Computed values

PBE+D3(BJ) gives a nanosheet of ordered Cd0.5Mg0.5Cl2 [No. 12] (1L nanosheet) an ionization potential of 7.92 eV.
rev-vdW-DF2 gives C54 TiGe2 (remark: doubtful: it includes the strain energy of another functional's geometry) a formation energy of -0.46 eV per atom.
WC predicts that ordered WGe0.5Si1.5 [No. 39] has a density of states within about 0.4 eV of the Fermi level of 0.146 states/eV per atom.
revTPSS gives a neutral W-on-Ta antisite (W(Ta)) in TaWN2 [No. 156] (36-atom simulation cell, -1.2% equibiaxial strain parallel to (0001)) a density of states within about 0.4 eV of the Fermi level of 0.397 states/eV per atom.
DFT (LDA) predicts that the (10-10) surface of wurtzite ZnSe [P63mc] (10.5 Å film) has a calculated band gap of 1.56 eV. In the lab, bulk ZnSe (wurtzite, P63mc) shows a band gap of 2.8 eV (0 K, direct).
DFT (LDA) predicts that ordered Li2CdSi0.5Ge0.5O4 [No. 5] (remark: doubtful: it includes the strain energy of another functional's geometry) has an energy of mixing from Li2CdGeO4 and Li2CdSiO4 in the C2221 structure of 0.777 meV/atom.
PET-OMat-S+D3(BJ) (machine-learned potential) gives a neutral Mg-on-Zn antisite (Mg(Zn)) (site 2 of 2) in ordered Mg0.125Cd0.375Zn0.5O [No. 156] (32-atom host supercell, chemical potentials taken from the elemental phases) a formation energy of -2.53 eV.
DFT (PBE) predicts that LiNbO3 [C2/m] has a formation energy of -2.55 eV per atom. Measurements on LiNbO3 (R3c) find a formation enthalpy of -1338 kJ/mol, or -2.774 eV/atom.
vdW-DF-cx gives ordered Cd0.25Hg0.25Zn0.5S [No. 156] a mean electron effective mass of 0.10 electron masses.
DFT (PBEsol) gives the (110) surface plane of Li3Cd [No. 225] (d_slab = 9.3 Å) a surface energy of 0.66 J/m².
DFT (PBEsol) gives the (11-20) surface plane of Ta2Nb2C3 [No. 160] (d_slab = 7.8 Å) a work function of 3.92 eV.
PET-MAD-S 1.6+D3(BJ) (machine-learned potential) gives InGa2As2Sb [No. 156] a volume of 26.2 Å³ per atom.
MACE-MPA-0 (machine-learned potential) gives K3TaSb2O9 [No. 65] a volume of 13.1 Å³ per atom.
SCAN gives Mg2ZnIn [Imm2] a density of states within about 0.4 eV of the Fermi level of 0.338 states/eV per atom.
DFT (LDA) gives the (001) surface plane of Ti3GaAl2 [No. 10] (d_slab = 6.9 Å) a calculated band gap of 0.00 eV.
DFT (r2SCAN) gives the (001) surface plane of SeS [No. 123] (d_slab = 8.2 Å) a density of states within about 0.2 eV of the Fermi level of 0.527 states/eV per atom.
GFN1-xTB (tight binding) gives CuAu-ordered InGaP2 [P-4m2] a shear modulus (Hill average) of 32.53 GPa, a Young's modulus (Hill average) of 84.89 GPa, an energy of mixing from InP and GaP in the F-43m structure of -126 meV/atom, a Poisson's ratio (Hill average) of 0.305, a longitudinal speed of sound in a polycrystal of 5.223 km/s and a transverse speed of sound in a polycrystal of 2.766 km/s.
DFT (PBE) gives the (001) surface plane of orthorhombic perovskite ScAlO3 (d_slab = 9.9 Å) a mean distance to the nearest neighbour of 1.930 Å, a distance between the film's outermost nuclei of 9.105 Å and a shortest distance between two atoms of 1.847 Å.
PBE+D4 gives the (101) surface plane of stishovite (SiO2) [No. 136] (d_slab = 4.5 Å) (remark: doubtful: it includes the strain energy of another functional's geometry) a surface energy of 1.28 J/m². Experimentally, SiO2 (amorphous) has a mean surface energy of 0.27 J/m² (surface enthalpy).
DFT (LDA) gives a sheet of Ga6Te5Se (remark: doubtful) an ionization potential of 5.51 eV.
DFT (PBEsol) gives the (110) surface plane of B19 Mg0.5Cd0.5 (d_slab = 5.5 Å) (remark: doubtful: it includes the strain energy of another functional's geometry) a surface energy of 0.62 J/m².
DFT (PBE) gives the (100) surface plane of Ag2NiSn [No. 129] (d_slab = 6.3 Å) a surface energy of 1.02 J/m².
DFT (PBEsol) predicts that the (11-20) surface plane of w-BN [No. 186] (d_slab = 5.1 Å) has an ionization potential of 6.62 eV.
SevenNet-l3i5+D3(BJ) (machine-learned potential) gives a nanosheet of MgSbS3 a highest zone-centre vibration of the computed cell of 379.4 cm⁻¹.